DFT results

O3TiW(100) surface [C2/m, no. 12], film 10.4 angstroms in thickness
functional: DFT-LDA
vacuum work function: 4.29 eV

CsKO4Pt2(010) surface [Amm2, no. 38], film 12.7 angstroms in thickness
functional: DFT (PBEsol)
vacuum work function: 3.64 eV

AuCa6Sb2, (10-10) thin film, around 14 Å in thickness, indices relative to the ordered structure's axes, outermost Ca exchanged for La
functional: rev-vdW-DF2
vacuum work function: 2.98 eV

Mo3Ti2(100) surface [C2/m, no. 12], film 12.7 angstroms in thickness
functional: r2SCAN meta-GGA
vacuum work function: 3.46 eV

Al2CuTi(11-20) surface [R-3m, no. 166], film 5.6 angstroms in thickness
functional: DFT (PBEsol)
vacuum work function: 3.95 eV

CaSSeY(11-20) surface [R3m, no. 160], film 7.9 angstroms in thickness
functional: TM
vacuum work function: 2.62 eV

AgRh2Zn3(010) surface [Cmmm, no. 65], film 12.7 angstroms in thickness
functional: r2SCAN meta-GGA
vacuum work function: 4.77 eV

In2MgP2(10-10) surface [P63/mmc, no. 194], film 6.8 angstroms in thickness
functional: DFT (PBEsol)
vacuum work function: 4.88 eV